DFT results

Formula & Symmetry & System & Method & Remark & Result \\
\hline
Mn3PtZn4 & Cmmm & spins ferromagnetic & DFT (PBEsol) & - & density of electronic states g(E) within roughly 0.4 eV on either side of the Fermi level 0.647 states/eV per atom; spin polarization P close to the Fermi level -44.80 %; max. atomic spin moment m$_s$ 2.999 μB \\
Fe$_2$LiMn$_3$O$_8$ & R3m & - & DFT (PBE) & - & density of electronic states g(E) within roughly 0.4 eV on either side of the Fermi level 0.522 states/eV per atom; spin polarization P close to the Fermi level -95.05 %; max. atomic spin moment m$_s$ 3.110 μB \\
HfZrN2 & P4mm & +2% biaxial strain in the (001) plane & rSCAN & doubtful & density of electronic states g(E) within roughly 0.4 eV on either side of the Fermi level 0.308 states/eV per atom \\
AsIn$_3$NSb & P3m1 & (0001) biaxial strain, ε = +0.8% & DFT-LDA & - & density of electronic states g(E) within roughly 0.4 eV on either side of the Fermi level 0.154 states/eV per atom \\
Mo$_2$Ni$_9$Ti & R3m & [0001] axis strained uniaxially by +1% & DFT (PBEsol) & - & density of electronic states g(E) within roughly 0.4 eV on either side of the Fermi level 0.848 states/eV per atom; strain energy E$_s$ 1.120 meV/atom; uniaxial tensile stress (negative in compression) 3.204 GPa \\
BrPRu$_2$S$_2$ & P2$_1$ & (001) biaxial strain, ε = +2.25% & DFT (PBEsol) & doubtful: the average over energy may be far from the value at the Fermi level itself, and can even change the other way & density of electronic states g(E) within roughly 0.4 eV on either side of the Fermi level 0.234 states/eV per atom \\
perovskite CoF$_3$K & Pm$\bar{3}$m & - & r2SCAN meta-GGA & doubtful & density of electronic states g(E) within roughly 0.4 eV on either side of the Fermi level 0.770 states/eV per atom \\
Ba3ZrOsO7 & I4mm & - & optB88-vdW & - & density of electronic states g(E) within roughly 0.4 eV on either side of the Fermi level 0.293 states/eV per atom; max. atomic spin moment m$_s$ 0.047 μB \\
N$_3$NbTaTi & P$\bar{6}$m2 & [11$\bar{2}$0] axis strained uniaxially by +2% & DFT (PBE) & - & density of electronic states g(E) within roughly 0.4 eV on either side of the Fermi level 0.371 states/eV per atom; strain energy E$_s$ 6.189 meV/atom; uniaxial tensile stress (negative in compression) 9.442 GPa \\
Nb3MoS8 & Pmm2 & +2% uniaxial strain along [001] & LDA+SOC & doubtful & density of electronic states g(E) within roughly 0.4 eV on either side of the Fermi level 0.574 states/eV per atom \\
BaMnZn2 & P4/mmm & no spin & DFT (PBE) & - & density of electronic states g(E) within roughly 0.4 eV on either side of the Fermi level 1.549 states/eV per atom; total energy relative to the ferromagnetically initialized calculation 1109 meV per Mn atom \\
Mo$_6$NaSe$_8$ & R$\bar{3}$ & (10$\bar{1}$0) biaxial strain, ε = +2% & vdW-DF-cx & - & density of electronic states g(E) within roughly 0.4 eV on either side of the Fermi level 0.524 states/eV per atom \\
IrNiSi$_2$Ti$_2$ & Pmn2$_1$ & (100) biaxial strain, ε = +3% & r2SCAN meta-GGA & - & density of electronic states g(E) within roughly 0.4 eV on either side of the Fermi level 0.621 states/eV per atom; strain energy E$_s$ 21.79 meV/atom; mean in-plane stress (negative in compression) 8.069 GPa \\
ordered Hf$_{0.25}$Ti$_{0.75}$Si & Pmn2$_1$ & (001) biaxial strain, ε = -1.5% & r2SCAN meta-GGA & doubtful: the average over energy may be far from the value at the Fermi level itself, and can even change the other way & density of electronic states g(E) within roughly 0.4 eV on either side of the Fermi level 0.309 states/eV per atom \\
Sn5C7Si4 & P3m1 & - & DFT (PBEsol) & - & density of electronic states g(E) within roughly 0.4 eV on either side of the Fermi level 0.273 states/eV per atom \\
HfS$_8$Sn$_2$V & C2/m & in the TiVSn$_2$S$_8$ lattice & DFT (PBEsol) & - & density of electronic states g(E) within roughly 0.4 eV on either side of the Fermi level 0.366 states/eV per atom; spin polarization P close to the Fermi level 49.79 %; max. atomic spin moment m$_s$ 0.883 μB \\